{"compound": "clean Rh(111)", "system": "Cl atom (bonded to W, and to Rh of the surface; one of 2 alike) of intact adsorbed WCl6, adsorbed at an areal density of 1.01/nm²", "method": "r2SCAN+rVV10", "remark": "at best metastable, as a reacted form is lower", "Cl–W bond length [Å]": 2.41, "Cl–Rh bond length to the surface [Å]": 2.39, "height relative to the topmost heavy atom of the surface before adsorption [Å]": 2.5}
{"compound": "clean W(110)", "system": "Cl atom (in Cl4W; bonded to W, and to W of the surface; one of 3 alike) of reacted WCl6 (split into Cl4W (on W) and 2 × Cl (on W)), adsorbed at an areal density of 0.88/nm²", "method": "r2SCAN+rVV10", "remark": "other products may be lower", "Cl–W bond length [Å]": 2.40, "Cl–W bond length to the surface [Å]": 2.57, "height relative to the topmost heavy atom of the surface before adsorption [Å]": 2.6}